When HfTe₃(001) [P2₁/m] is calculated with r²SCAN+D4, the adsorption energy of O by the try's functional is 1.03 eV, the adsorption energy of H2O by the try's functional is -0.17 eV and the adsorption energy of O less that of H2O by the try's functional is 1.19 eV.